Calculated properties

| formula | space group | case | method | remark | frequency of the lowest Γ-point optical mode (negative values denote imaginary frequencies) [cm-1] |
|---|---|---|---|---|---|
| tetragonal Hf-Ti-In compound HfTiIn | P4/nmm | on the lattice of HfZrIn | PBEsol | - | 63.93 |
| rhombohedral InAl3PSb3 | R3m | - | r²SCAN | - | 42.36 |
| orthorhombic titanium(IV) selenide | Pbcn | -2.4% biaxial strain in the (001) plane, other dimensions held | GFN1-xTB (tight binding) | doubtful: it relaxed to a cell whose proportions differ from the given one's by over 8% | 68.52 |
| TiNbGe | Ima2 | - | MACE-MPA-0 (machine-learned potential) | - | 96.61 |